DFT results

1. bare Mo(110) surface, O atom (in Cl3MoO; bonded to Mo) of the adsorbed product of the step MoOCl4 → MoOCl3* + Cl*, adsorbed at an areal density of 0.89/nm²: PBEsol ΔSCF on r2SCAN+rVV10 geometries (remark: not checked against measurements; the product may have lower forms) O 1s CLS vs. Mo-bonded O in gas-phase MoOCl4 (WF of the adsorbate-free surface added) -4.64 eV
2. In-Ga-O in the amorphous phase (In:Ga at. ratio 3:1), O atom (bonded to 4 In; 3.99 Å from the defect) at an O vacancy holding two H (charge 0; as two H on metals; the missing O was bonded to 1 In and 2 Ga; nearest metals Ga at 1.9 Å, Ga at 2.0 Å, In at 2.3 Å, In at 3.2 Å and Ga at 3.2 Å): LAK on r2SCAN geometries (remark: such values missed their lab check; a learned potential made the glass) ¹⁷O QCC (C_Q) 1.48 MHz
3. single Mo impurity in hydrogenated a-SiC with 42% H, q = 0, average of the lowest-energy sites of the cells: PBEsol on r2SCAN geometries (remark: not checked against measurements; the glass is a bond-switching model) formation energy with μ_Mo = E(bulk Mo) 2.28 eV, insertion energy relative to an isolated Mo atom -4.84 eV
4. H2S on an aminated monoclinic HfO2(001) slab with 3.8 bridging NH2 and 3.8 bridging OH per nm², undissociated, 0.95 molecules/nm²: HSE06-D3//r2SCAN+rVV10 (remark: not checked against measurements; the surface is metastable, as it has a lower form) electronic adsorption energy ΔE_ads, exothermic negative -0.57 eV